DFT results

Task: estimate the r2SCAN+rVV10 result for a 2D slab of SrPbZn2O2S2 [P3m1] (1 layer) (remark: doubtful).
Answer: electron affinity χ 5.82 eV

Task: estimate the DFT (PBEsol) result for an indium substitutional on molybdenum (site 1 of 2) in β′-MoO<sub>3</sub> [#14] (1 in 8).
Answer: lattice parameter a 7.700 Å, b-axis length 7.677 Å, cell parameter along the c axis 11.00 Å, average nearest-neighbor distance at the 6-coordinate dopant site 2.107 Å and volumetric strain based on volume per atom 5.966 %

Task: estimate the DFT (PBEsol) result for the (100) surface of VMoRu [#129] (4.5 Å film).
Answer: magnetization M 0.24 μB per atom

Task: estimate the DFT (PBEsol) result for a neutral vacant lithium site in Li<sub>2</sub>InAlSe<sub>4</sub> [#121] (40-atom cell).
Answer: M<sub>tot</sub> per cell 1 μ_B and maximum site-projected spin moment 0.111 μ_B

Q: What does DFT (PBEsol) give for Al2In3GaN2As4 [Cm]?
A: The DOS within ~0.4 eV of E<sub>F</sub> is 0.228 states/eV per atom.

Q: What does DFT (LDA) give for C15 NbCr<sub>2</sub>?
A: The DOS within ~0.4 eV of E<sub>F</sub> is 1.124 states/eV per atom.

Task: estimate the DFT (PBEsol) result for a neutral vacant molybdenum site in a sheet of WMoS<sub>4</sub> (24-atom cell).
Answer: electron affinity χ 5.55 eV

Q: What does DFT (r2SCAN) give for the (010) surface of HfNb2MoC4 [C2/m] (7.9 Å film)?
A: The workfunction is 3.69 eV.

Task: estimate the MACE-MPA-0 (machine-learned potential) result for the (100) surface of Co<sub>2</sub>Pd<sub>2</sub>Ni<sub>5</sub> [#12] (5.1 Å film).
Answer: surface formation energy 2.53 J/m2

Task: estimate the WC result for MnFeAu<sub>8</sub>Zn<sub>6</sub> [#139].
Answer: DOS within ~0.4 eV of E<sub>F</sub> 0.412 states/eV per atom, spin polarization near the Fermi level -35.25 % and maximum site-projected spin moment 3.892 μ_B

Task: estimate the DFT (LDA) result for Sr<sub>4</sub>Cu<sub>2</sub>Al<sub>3</sub> [#12].
Answer: theoretical band gap 0.00 eV

Task: estimate the WC result for Mg substituting for Na in Rb2NaInF6 [Fm-3m] (1 in 4) (remark: doubtful).
Answer: M<sub>tot</sub> per cell 0.311 μ_B and maximum site-projected spin moment 0.038 μ_B

Q: What does DFT (r2SCAN) give for Au substituting for Ag (site 2 of 3) in Co5Ag3 [P3m1] (16.7% Au)?
A: The DOS within ~0.4 eV of E<sub>F</sub> is 0.721 states/eV per atom, the spin polarization near the Fermi level is -64.41 %, the M<sub>tot</sub> per cell is 18.91 μ_B and the maximum site-projected spin moment is 2.071 μ_B.

Q: What does DFT (PBEsol) give for the (10-10) surface of In<sub>3</sub>Sb<sub>2</sub> [#164] (17.0 Å film)?
A: The surface formation energy is 0.49 J/m2.

Q: What does DFT (r2SCAN) give for the (11-20) surface of InGaNAs [#156] (3.8 Å film)?
A: The ionization potential (IP) is 5.54 eV.

Q: What does HSE12s give for NaB<sub>6</sub>C [#38]?
A: The orientationally averaged effective hole mass (harmonic average) is 0.426 mₑ.